Computed values

* vacuum-separated Hf0.5Zr0.5O2 (001) slab containing 6 cation planes and constructed from the non-centrosymmetric orthorhombic structure (space group Pca2_1), [001] polar axis, alternating Hf/Zr cation planes, OH⁻ adsorption on the positive face and H⁺ adsorption on the negative face, 1 of each per 53 Å² (1×2) cell: r2SCAN+rVV10 (remark: not checked against measurements; includes the effect of the field from its faces' net charge; rough, as the bare film leaves this phase) E_ads per charge pair put on the faces of the bare film by taking up H2O (negative if favourable) -0.119 eV
* vacuum-separated ZrO2 (001) slab containing 6 cation planes and constructed from the non-centrosymmetric orthorhombic structure (space group Pca2_1), polar axis along c, 1×2 cell, F⁻ adsorption on the positive face and F-for-O substitution on the negative face, 3 of each per 53 Å² cell: r2SCAN+rVV10 (remark: not checked against measurements; includes the effect of the field from its faces' net charge; it may have no barrier to the lower form; rough, as the bare film leaves this phase; only metastable) energy of reaction of HF with the clean slab to give surface charges and H2O, per charge pair (negative if downhill) -2.473 eV
* a free-standing (011) film of 8 cation layers cut from polar orthorhombic (Pca21) HfO2, polar axis c, with 1 × (F⁻ added on the positive face and O replaced by F on the negative face) per 37 Å² cell: PBEsol on r2SCAN+rVV10 geometries (remark: not checked against measurements; the bare film is only metastable) energy of reaction of HF with the clean slab to give surface charges and H2O, per charge pair (negative if downhill) -3.706 eV